Simulation summary

r2SCAN predicts that a Zn atom (bonded to 4 O; 3.63 Å from the defect) at an O vacancy holding two H (charge 0; as two H on metals; the missing O was bonded to 3 In and 1 Ga; nearest metals Ga at 1.9 Å, In at 2.3 Å, In at 2.3 Å, In at 2.4 Å and In at 3.5 Å) in amorphous indium gallium zinc oxide with an atomic ratio of In:Ga:Zn = 5:1:3 (remark: such values missed their lab check; a learned potential made the glass) has a ⁶⁷Zn NQCC (C_Q) of 31.0 MHz and a quadrupolar asymmetry parameter ηQ of 0.55.
rev-vdW-DF2//r2SCAN+rVV10 gives the reaction P(SiH3)3(g) + Cl* → P(SiH3)2* + SiH3Cl(g) (exchange with a surface group; the two bonds swap partners) at a surface Ge atom next to Ge on Cl-terminated Si(001)-(2×1) (2.36 nm² cell) (remark: not checked against measurements; includes a rearrangement after desorption) an overall activation energy, largest rise from any state to a later one, with desorption included of 0.91 eV.
ωB97X-D3(BJ) predicts that gaseous Y(OMe)2 (name: dimethoxoyttrium) has a zero point energy (ZPE) of 2.241 eV.
RPBE on r2SCAN geometries predicts that Hf on the Cu site in copper dialuminide (space group I4/mcm) (rich limits set by the pure elements or spontaneous vacancies, ignoring other compounds) (remark: not checked against measurements) has an E_sol(Hf), Cu-rich, μ_Hf = E_bulk(Hf) of 1.65 eV and an E_sol(Hf), Al-rich, μ_Hf = E_bulk(Hf) of 1.20 eV.
r2SCAN+rVV10 gives the Sc adatom defect in free-standing monolayer WSe₂ (2H phase) (remark: the same atoms are lower as another defect; not checked against measurements) a neutral defect formation energy (hcp scandium reference) of 2.57 eV.
HSE06 predicts that N at an interstitial site in α-aluminium oxide (charge +2, spin 1/2, about C1 symmetry, nucleus: Al with 6 O at 1.79 to 2.13 Å, 2.91 Å from the atom with the most spin) (remark: a lower, rearranged state exists; the isotropic part lacks core polarization) has a ²⁷Al Fermi contact coupling A_iso of 13.3 MHz and a b(²⁷Al) = (A∥ − A_iso)/2 of 1.82 MHz.
r2SCAN+rVV10 predicts that a free-standing (101) slab of tetragonal (P42/nmc) HfO₂ with 6 cation layers (indexed on a 3.6 × 3.6 × 5.2 Å cell, bare, doped with 1 Ta for Hf and 1 N for O per 45 Å² cell, dopants in the outermost cation layer) (remark: not checked against measurements; the doped film is only metastable) has an average ECN of Ta of 5.5, a ⟨d_bond⟩ of Ta of 1.998 angstrom, a mean net atomic charge of Ta from Bader analysis of 2.92 e, a mean number of cations bound to N of 4, a ⟨d_bond⟩ of N of 2.180 angstrom and a mean net atomic charge of N from Bader analysis of -1.66 e.
G₀W₀@r2SCAN + r2SCAN relaxation energies predicts that Mo on the Si site in 4H-carborundum (on the 2a site with 4 C neighbours at a mean 1.88 Å) (remark: less sure for a partly filled d or f shell; the host's gap may be too narrow; not converged with the cell's size; not checked against measurements) has a double donor level (1+/2+) above Ev of 0.78 eV.
r2SCAN gives interstitial H next to interstitial H in HfZrO4 (space group Pc) (polar orthorhombic phase, Hf and Zr in alternate (001) planes, charge 0, C1 symmetry, local vibrational mode: the highest of 4, mainly a stretch of H-H) a harmonic frequency ω of 4188 cm-1 and a harmonic wavenumber with deuterium substituted for both of the defect's hydrogen atoms of 2963 cm-1.
harmonic transition-state theory on rev-vdW-DF2 gives the reaction cyclo[C(CCH2)CCHCHCH]* → cyclo[C(C)CCHCHCH]* + CH2* on Ni/Si-terminated NiSi(111) (remark: this method missed its lab check on barriers; the surface itself rearranges; the barrier may be too low, as DFT didn't follow the whole path) a base-10 logarithm of the per-site reverse rate constant in s⁻¹ at 300 °C and unit coverages of 1.0.
HSE06 ΔSCF on r2SCAN geometries gives the complex formed by F on the O site and Si on the Zr site in monoclinic zirconium oxide (charge +1, on the O site with 3 Zr at 2.05 to 2.16 Å, atom: O with 1 Si at 1.78 Å and 3 Zr at 2.23 to 2.78 Å, 1.8 Å from the defect) (remark: such values missed their lab check) an O 1s XPS chemical shift vs. the equivalent site in the defect-free crystal of 0.24 eV and an O 1s BE shift referenced to the mean over O sites in the pristine host of 0.49 eV.
r2SCAN+rVV10+SOC gives Pd substitutional at the W site of freestanding single-layer 2H-WS₂ (remark: an unsure charge correction; such values missed their lab check) a double acceptor level (2-/1-) above Ev of 2.29 eV, a double acceptor level (2-/1-) below Ec of -0.57 eV and a Fermi-level position of the -1/-2 charge-state transition, with the vacuum level as zero of -3.44 eV.
r2SCAN gives Sb on the Al site in YAl₃N₄ (space group Cm) (an ordered alloy, on the 2a site with 4 N neighbours at a mean 1.96 Å) a number of unpaired electrons in the +2 charge state of 0.0, a number of unpaired electrons in the +1 charge state of 1, a number of unpaired electrons in the 0 charge state of 0.0, a number of unpaired electrons in the -2 charge state of 0.0 and a μ_Sb in the PAW sphere at defect charge state q = +1 of 0.13 μB.
transition-state theory on rev-vdW-DF2//r2SCAN+rVV10 predicts that tetrakis(tert-butoxo)hafnium adsorbed on a full inhibitor layer of butylphosphonic acid (bound by BuPO3H2 → PC4H10O3* + ½ H2; 5.4 per nm²), less one molecule per cell, on clean copper (111) surface (1.48 nm² cell, gas at 10 Pa) (remark: not checked against measurements; the reference layer relaxed to a lower form; with estimated vibrations) has a log10 of the equilibrium fractional coverage by the intact molecule at 250 °C, ignoring reactions of -11.5.
LAK on r2SCAN geometries gives an O atom (bonded to 3 Ga; 2.74 Å from the defect) at interstitial H (charge -1; as H on metal; nearest metals Zn at 1.6 Å, Ga at 2.2 Å, Ga at 2.4 Å, Ga at 2.9 Å and Ga at 3.0 Å) in a-GaZnO (Ga:Zn = 1:1) (remark: such values missed their lab check; a learned potential made the glass; usually not the lowest form at this charge) a ¹⁷O quadrupolar coupling constant C_Q of 5.51 MHz.
HSE06 (partly with r2SCAN force constants) + T-matrix and Boltzmann transport gives Ga on the Si site in β-trisilicon tetranitride (charge -1, no free-carrier scattering, 1e20 defects/cm³, averaged over directions) (remark: the same calculation in r2SCAN missed its lab check on dopants that give free carriers; the defect's scattering is probably a little low; this method makes the pure crystal's conductivity far too high) a defect contribution to the thermal resistivity at room temperature of 5.8 m K/kW.